Simulation summary

crystal, space group, case, method, remark, result
AuNb(PO4)2, C2/m, mobile holes (h⁺), r2SCAN + SOC, "The undoped crystal's own electrons and holes change the coefficient by 10 μV/K or more up to 10¹⁹ per cm³ at 900 K, and the second set's often at heavier doping and lower temperature too. Those values hang on the gap, and on giving electrons and holes the same relaxation time. r2SCAN usually makes a gap too narrow. HSE06 gives these bands a gap of 2.25 eV; The holes are so heavy that they may hop rather than move in bands, which the calculation assumes", "S (600 K, doping 1e+18 cm⁻³) 784 μV K⁻¹; S (600 K, doping 1e+19 cm⁻³) 585 μV K⁻¹; S (600 K, doping 1e+20 cm⁻³) 386 μV K⁻¹; S (600 K, doping 1e+21 cm⁻³) 182 μV K⁻¹"
Rb3VO(CO3)(O2)2, Cm, mobile holes (h⁺), r2SCAN + SOC, "The holes are so heavy that they may hop rather than move in bands, which the calculation assumes", "S (600 K, doping 1e+18 cm⁻³) 789 μV K⁻¹; S (600 K, doping 1e+19 cm⁻³) 591 μV K⁻¹; S (600 K, doping 1e+20 cm⁻³) 391 μV K⁻¹; S (600 K, doping 1e+21 cm⁻³) 185 μV K⁻¹"
BiIrS, P213, mobile holes (h⁺), r2SCAN + SOC, "The undoped crystal's own electrons and holes change the coefficient by 10 μV/K or more up to 10¹⁹ per cm³ at 900 K, and the second set's often at heavier doping and lower temperature too. Those values hang on the gap, and on giving electrons and holes the same relaxation time. r2SCAN usually makes a gap too narrow. HSE06 gives these bands a gap of 1.20 eV", "S (600 K, doping 1e+18 cm⁻³) 627 μV K⁻¹; S (600 K, doping 1e+19 cm⁻³) 437 μV K⁻¹; S (600 K, doping 1e+20 cm⁻³) 245 μV K⁻¹; S (600 K, doping 1e+21 cm⁻³) 85 μV K⁻¹"
C10H24BrN2NaO5, C2, mobile holes (h⁺), HSE06 + SOC, "The holes are so heavy that they may hop rather than move in bands, which the calculation assumes", "S (600 K, doping 1e+18 cm⁻³) 792 μV K⁻¹; S (600 K, doping 1e+19 cm⁻³) 594 μV K⁻¹; S (600 K, doping 1e+20 cm⁻³) 395 μV K⁻¹; S (600 K, doping 1e+21 cm⁻³) 191 μV K⁻¹"
YbAuBi, P63mc, conduction-band electrons, r2SCAN + SOC, "The undoped crystal's own electrons and holes change the coefficient by 10 μV/K or more up to 10²¹ per cm³ at 300 K, up to 10²¹ at 600 K and up to 10²¹ at 900 K, and the second set's often at heavier doping and lower temperature too. Those values hang on the overlap, and on giving electrons and holes the same relaxation time. r2SCAN can close a real gap", "S (600 K, doping 1e+18 cm⁻³) -105 μV K⁻¹; S (600 K, doping 1e+19 cm⁻³) -105 μV K⁻¹; S (600 K, doping 1e+20 cm⁻³) -104 μV K⁻¹; S (600 K, doping 1e+21 cm⁻³) -90 μV K⁻¹"
2H-CuGaO2, P63/mmc, conduction-band electrons, r2SCAN + SOC, -, "S (600 K, doping 1e+18 cm⁻³) -492 μV K⁻¹; S (600 K, doping 1e+19 cm⁻³) -297 μV K⁻¹; S (600 K, doping 1e+20 cm⁻³) -126 μV K⁻¹"
AgNb3O8, Ibam, mobile holes (h⁺), HSE06 + SOC, -, "S (600 K, doping 1e+18 cm⁻³) 798 μV K⁻¹; S (600 K, doping 1e+19 cm⁻³) 599 μV K⁻¹; S (600 K, doping 1e+20 cm⁻³) 401 μV K⁻¹; S (600 K, doping 1e+21 cm⁻³) 203 μV K⁻¹"
HfZrON2, I4mm, conduction-band electrons, r2SCAN + SOC, -, "S (600 K, doping 1e+18 cm⁻³) -567 μV K⁻¹; S (600 K, doping 1e+19 cm⁻³) -368 μV K⁻¹; S (600 K, doping 1e+20 cm⁻³) -173 μV K⁻¹; S (600 K, doping 1e+21 cm⁻³) -29 μV K⁻¹"
brannerite-type ZnV2O6, C2/m, holes, HSE06 + SOC, -, "S (600 K, doping 1e+18 cm⁻³) 713 μV K⁻¹; S (600 K, doping 1e+19 cm⁻³) 515 μV K⁻¹; S (600 K, doping 1e+20 cm⁻³) 319 μV K⁻¹; S (600 K, doping 1e+21 cm⁻³) 139 μV K⁻¹"
ordered CuIn0.75Al0.25Se2, P1, mobile holes (h⁺), r2SCAN + SOC, "The undoped crystal's own electrons and holes change the coefficient by 10 μV/K or more up to 10¹⁹ per cm³ at 600 K and up to 10²⁰ at 900 K, and the second set's often at heavier doping and lower temperature too. Those values, of which some even have their sign reversed, hang on the gap, and on giving electrons and holes the same relaxation time. r2SCAN usually makes a gap too narrow. HSE06 gives these bands a gap of 1.01 eV", "S (600 K, doping 1e+18 cm⁻³) -113 μV K⁻¹; S (600 K, doping 1e+19 cm⁻³) 405 μV K⁻¹; S (600 K, doping 1e+20 cm⁻³) 282 μV K⁻¹; S (600 K, doping 1e+21 cm⁻³) 119 μV K⁻¹"
Rh2(SO4)3, R-3, conduction-band electrons, r2SCAN + SOC, "The electrons are so heavy that they may hop rather than move in bands, which the calculation assumes", "S (600 K, doping 1e+18 cm⁻³) -792 μV K⁻¹; S (600 K, doping 1e+19 cm⁻³) -593 μV K⁻¹; S (600 K, doping 1e+20 cm⁻³) -394 μV K⁻¹; S (600 K, doping 1e+21 cm⁻³) -194 μV K⁻¹"
PbZrS3, Pnma, conduction-band electrons, HSE06 + SOC, -, "S (600 K, doping 1e+18 cm⁻³) -688 μV K⁻¹; S (600 K, doping 1e+19 cm⁻³) -490 μV K⁻¹; S (600 K, doping 1e+20 cm⁻³) -293 μV K⁻¹; S (600 K, doping 1e+21 cm⁻³) -102 μV K⁻¹"